compound & method & remark & amorphous limit of thermal conductivity (Cahill–Pohl) at 300 K [W/m-K] & Cahill-Pohl minimum thermal conductivity at high temperature [W/m-K] & vL [km/s] & transverse elastic wave velocity [km/s] \\
\hline
a-Si22.9Ca10.7Zr3.3O63.1 & r2SCAN+rVV10 & a learned potential made the glass & 0.98 & 1.1 & 5.54 & 3.11 \\
a-Ti24.3Bi10.9O64.9 & r2SCAN+rVV10 & a learned potential made the glass & 0.88 & 0.97 & 4.61 & 2.47 \\
a-Si17Ba10.3Nb8.1O64.6 & r2SCAN+rVV10 & a learned potential made the glass & 0.74 & 0.80 & 4.30 & 2.34 \\
amorphous germanium-sulfur (26 at.% Ge and 74 at.% S) & r2SCAN+rVV10 & a learned potential made the glass; its conductivities tend to be high & 0.30 & 0.30 & 2.44 & 1.32 \\
a-Al30.2Na16.3O53.5 & r2SCAN+rVV10 & a learned potential made the glass & 1.2 & 1.4 & 6.37 & 3.60 \\
amorphous In48Sn25Ga18Al9 oxide & r2SCAN+rVV10 & a learned potential made the glass & 0.93 & 1.0 & 5.01 & 2.56 \\
a-Si34.4Ba6.1O28.6N30.9 & r2SCAN+rVV10 & a learned potential made the glass & 1.1 & 1.3 & 6.52 & 3.70 \\
a-Al23.2Si9.5B5.3O61.9 & r2SCAN+rVV10 & a learned potential made the glass & 1.3 & 1.6 & 6.86 & 3.93 \\
a-Ti26.4La8.3O65.3 & r2SCAN+rVV10 & a learned potential made the glass & 1.0 & 1.2 & 5.62 & 2.92 \\
a-Hf25.8Ti4.4La3.7O66 & r2SCAN+rVV10 & a learned potential made the glass & 0.92 & 1.0 & 4.92 & 2.49 \\
amorphous Al70Mg24La6 oxide & r2SCAN+rVV10 & a learned potential made the glass & 1.3 & 1.7 & 7.44 & 4.08 \\
a-Al24La16O60 & r2SCAN+rVV10 & a learned potential made the glass & 0.98 & 1.1 & 5.57 & 2.92 \\
amorphous silicon-tellurium (21 at.% Si and 79 at.% Te) & r2SCAN+rVV10 & a learned potential made the glass; its conductivities tend to be high & 0.23 & 0.23 & 2.16 & 1.18 \\
amorphous Ge23P7Se39S31 & r2SCAN+rVV10 & a learned potential made the glass; its conductivities tend to be high & 0.28 & 0.28 & 2.29 & 1.24 \\
amorphous Ga35Sn33Zn32 oxide & r2SCAN+rVV10 & a learned potential made the glass & 0.98 & 1.1 & 5.19 & 2.70 \\
a-Al20.6Sr13.2Ti7.4O58.8 & r2SCAN+rVV10 & a learned potential made the glass & 0.95 & 1.1 & 5.38 & 2.86 \\
amorphous Si68Al32 oxide & r2SCAN+rVV10 & a learned potential made the glass & 1.1 & 1.3 & 6.10 & 3.64 \\
a-Ti13.9Al13.1Hf8.5O64.5 & r2SCAN+rVV10 & a learned potential made the glass & 1.2 & 1.4 & 6.14 & 3.24 \\
a-Si22.9Zr6.2Al5.1O65.8 & r2SCAN+rVV10 & a learned potential made the glass & 0.98 & 1.1 & 5.34 & 3.19 \\
a-Zr20.3Hf13O66.7 & r2SCAN+rVV10 & a learned potential made the glass & 0.99 & 1.1 & 5.30 & 2.78 \\
a-Ta21.4Hf5.6Nb2.3O70.6 & r2SCAN+rVV10 & a learned potential made the glass & 0.80 & 0.86 & 4.23 & 2.32 \\
amorphous Ti57Nb43 oxide & r2SCAN+rVV10 & a learned potential made the glass & 0.99 & 1.1 & 5.40 & 2.84 \\
amorphous Zn65In25Ga10 oxide & r2SCAN+rVV10 & a learned potential made the glass & 0.95 & 1.1 & 5.18 & 2.56 \\
a-Bi29.1Pb13.7O57.3 & r2SCAN+rVV10 & a learned potential made the glass; the cells have voids & 0.34 & 0.35 & 2.18 & 1.23 \\
a-Si28.8Al10.7O34.5N26 & r2SCAN+rVV10 & a learned potential made the glass & 1.4 & 2.0 & 8.43 & 4.83 \\
amorphous germanium-selenium-sulfur (38 at.% Ge, 34 at.% Se and 28 at.% S) & r2SCAN+rVV10 & a learned potential made the glass; its conductivities tend to be high & 0.34 & 0.34 & 2.68 & 1.51 \\
amorphous C80Si20 at 3.013 g/cm³ & r2SCAN+rVV10 & a learned potential made the glass & 1.8 & 3.7 & 12.5 & 7.45 \\
a-Zr22.2Mg16.7O61.1 & r2SCAN+rVV10 & a learned potential made the glass & 1.1 & 1.3 & 6.17 & 3.27 \\
a-Ti23.1Pb15.4O61.5 & r2SCAN+rVV10 & a learned potential made the glass & 0.65 & 0.69 & 3.59 & 1.90 \\
a-Zn16.7Sn15.6Hf6.6O61.1 & r2SCAN+rVV10 & a learned potential made the glass & 0.94 & 1.1 & 4.99 & 2.53 \\
a-In28.7Ga4.8Sn3.6Zn2.8O60.2 & r2SCAN+rVV10 & a learned potential made the glass & 0.89 & 0.98 & 4.88 & 2.49 \\
an amorphous solid of 57.5% CaO, 27.7% Al2O3, 7.9% SiO2, 6.9% MgO by moles & r2SCAN+rVV10 & a learned potential made the glass & 1.1 & 1.3 & 6.44 & 3.46 \\